DFT results

When a surface Ir atom (bonded to H and 9 Ir; 0.1 Å above the adsorbate-free surface's top heavy atom; one of 2 alike) beside the adsorbed product of the step H2 → H* + H* (H2 dissociates at a bond to H) on bare Ir(111) (coverage 0.98 per nm²) is calculated with r2SCAN ΔSCF on r2SCAN+rVV10 geometries (remark: the product may have lower forms), the core-level Ir 4f7/2 binding energy (from the Fermi level, calibrated to one measured line) is 60.54 eV, the core-level Ir 4f7/2 binding-energy shift (relative to the substrate's own line) is -0.27 eV, the initial-state part of the Ir 4f7/2 shift (relative to the substrate's own line) is -0.44 eV and the final-state (screening) part of the Ir 4f7/2 shift (relative to the substrate's own line) is 0.17 eV.